Computed values

formula	space group	theory	remark	mean distance from the N site to its first shell of neighbours [Å]
Al3B2P3N2	R3m	r2SCAN meta-GGA	doubtful: the result may have an error that comes from the set-up or the analysis	1.877
InGa2BN4	Pm	r2SCAN meta-GGA	-	1.867